Calculated properties

r²SCAN+rVV10 gives bis(bis(trimethylsilyl)amido)tin adsorbed on bare Cu(111) (coverage 0.67 per nm², intact) a shortest bond from adsorbate Sn to surface Cu of 2.58 angstrom, a maximum adsorption-induced Si–C bond length change of 0.012 angstrom and a maximum adsorption-induced Si–N bond length change of 0.010 angstrom.